Computed values

Task: estimate the MACE-MPA-0 (machine-learned potential) result for ScNb3C2P2 (space group P3m1).
Answer: bulk modulus 200 GPa

Q: What does GLLB-SC give for Li2ZnBr2I2 (space group P1) (uniaxially strained by +2% along [010], zero transverse strain)?
A: The directionally averaged hole effective mass (harmonic mean) is 1.423 m_e.

Q: What does SevenNet-l3i5 (machine-learned potential) give for YNiIn (space group P-62m) (+3% biaxial strain in the (10-10) plane)?
A: The mean atomic volume is 20.9 Å³/atom.

Task: estimate the AM05 result for BeZn3Se2Te2 (space group Pmm2).
Answer: theoretical smallest direct gap 1.378 eV

Task: estimate the PET-OMAD-S (machine-learned potential) result for intermetallic PdRu6 (space group R-3m).
Answer: mean atomic volume 13.5 Å³/atom

Task: estimate the PET-MAD-S 1.6 (machine-learned potential) result for LiAgBa2Te2F2 (space group P-4m2) (on the lattice of LiAgPb2Te2F2).
Answer: bulk modulus 65 GPa

Q: What does PBEsol give for W11Ru (space group Immm)?
A: The mean atomic volume is 15.5 Å³/atom.

Q: What does r2SCAN give for Ba2SnWS6 (barium tin tungsten sulfide) (space group Pmn2_1)?
A: The theoretical smallest direct gap is 0.476 eV.

Task: estimate the r2SCAN+D3(BJ) result for gold(III) chloride (space group P2_1/c) ((001) plane strained biaxially by +3%, remaining dimensions unchanged).
Answer: ⟨dNN⟩ 2.284 angstrom, shortest center-to-vertex distance in the Au coordination polyhedron 2.258 angstrom and maximum first-shell Au–neighbour separation r_max 2.359 angstrom

Task: estimate the EAM (force field) result for intermetallic Ti5Co6Cu (space group Immm) (+1.5% strain applied along the [001] axis) (remark: doubtful: it relaxed to a cell whose proportions differ from the given one's by over 8%).
Answer: ΔE vs. the undeformed cell 0.506 meV/atom and uniaxial stress σ (positive in tension) 0.766 GPa

Task: estimate the r2SCAN+rVV10 result for Cr2BiTe6 (chromium bismuth telluride) (space group P-31m).
Answer: mean atomic volume 28.5 Å³/atom

Q: What does PET-OMAD-S (machine-learned potential) give for Li2BeSi (lithium beryllium silicide) (space group F-43m) (remark: without LO-TO splitting)?
A: The highest optical phonon frequency at Γ is 475 cm⁻¹.